Computed values

According to r2SCAN, Al as a dilute alloying solute in W₇Ti [P4/mmm, No. 123] (remark: it replaces W; with a chemical potential of -0.03 eV for the replaced atom) has a solution energy relative to the elemental solute of 0.34 eV.
At the r2SCAN level, Sn as a dilute alloying solute in L12 AgCu₃ (remark: it replaces Ag; with a chemical potential of 0.0 eV for the replaced atom) shows a solution energy relative to the elemental solute of -0.04 eV.
According to r2SCAN, a dilute Hf solute in GdRu2SiC [Cmcm] (remark: it replaces Gd; with a chemical potential of -1.9 eV for the replaced atom) has a solution energy relative to the elemental solute of -1.08 eV.
At the r2SCAN level, a dilute Cu solute in Ti2AlN [P63/mmc] (remark: it replaces Al; with a chemical potential of -0.78 eV for the replaced atom) shows a solution energy relative to the elemental solute of 0.35 eV.
According to r2SCAN, a dilute Ba solute in antiperovskite Mn3CuN [Pm-3m] (remark: it replaces Mn; with a chemical potential of -0.18 eV for the replaced atom) has a solution energy relative to the elemental solute of 4.20 eV.
According to r2SCAN, a dilute Co solute in PbOsO3 [Fd-3m] (remark: it replaces Os; with a chemical potential of 0.0 eV for the replaced atom) has a solution energy relative to the elemental solute of -0.96 eV.
According to r2SCAN, a dilute Cu solute in Co2MnAl [Fm-3m] (remark: it replaces Co; with a chemical potential of -0.07 eV for the replaced atom) has a solution energy relative to the elemental solute of -0.17 eV.
According to r2SCAN, Al as a dilute alloying solute in AlB2-type HfB₂ [P6/mmm, No. 191] (remark: it replaces Hf; with a chemical potential of -3.21 eV for the replaced atom) has a solution energy relative to the elemental solute of 0.38 eV.
According to r2SCAN, V as a dilute alloying solute in delta-Ni₂Si (remark: it replaces Ni; with a chemical potential of -0.64 eV for the replaced atom) has a solution energy relative to the elemental solute of -0.14 eV.
According to r2SCAN, As as a dilute alloying solute in CoHfSi [Pnma, No. 62] (remark: it replaces Si; with a chemical potential of -1.59 eV for the replaced atom) has a solution energy relative to the elemental solute of -1.62 eV.
At the r2SCAN level, Ti as a dilute alloying solute in bcc W (remark: it replaces W) shows a solution energy relative to the elemental solute of -0.78 eV, an enthalpy of solution at saturation of -0.10 eV, a solute-induced volume change of -0.5 Å³ per solute atom and a strongest solute–vacancy binding energy among neighboring sites of -0.13 eV.
At the r2SCAN level, Hf as a dilute alloying solute in FeB-type TiSi (remark: it replaces Ti; with a chemical potential of -1.54 eV for the replaced atom) shows a solution energy relative to the elemental solute of -1.48 eV.
At the r2SCAN level, the dilute point defect Mg_Nb in Nb₂C [Pnma, No. 62] (remark: with a chemical potential of -0.29 eV for the replaced atom) shows a solution energy relative to the elemental solute of 1.81 eV.
According to r2SCAN, Cu as a dilute alloying solute in Ir₃Ba₂O₉ [I23, No. 197] (remark: it replaces Ir; with a chemical potential of -0.7 eV for the replaced atom) has a solution energy relative to the elemental solute of 0.67 eV.
According to r2SCAN, Ga as a dilute alloying solute in alpha-Ti (remark: it replaces Ti) has a solution energy relative to the elemental solute of -1.14 eV, an enthalpy of solution at saturation of 0.24 eV, a solute-induced volume change of -4.0 Å³ per solute atom and a strongest solute–vacancy binding energy among neighboring sites of 0.12 eV.
According to r2SCAN, As as a dilute alloying solute in β-ZrSi [Cmcm, No. 63] (remark: it replaces Si; with a chemical potential of -1.24 eV for the replaced atom) has a solution energy relative to the elemental solute of -0.91 eV.